According to PBE0-D3(BJ)/SMD//B3LYP-D4 with no outer waters and a literature proton hydration energy, the aqueous equilibrium C4H5O4⁻ ⇌ C4H4O4²⁻ + H⁺ (ligand, in any protonation state: succinate) (remark: the same calculation in ωB97M-V/SMD missed its lab check; the method's mean absolute error on like measurements is 3.8 log units) has a pKa (25 °C) of 10.3.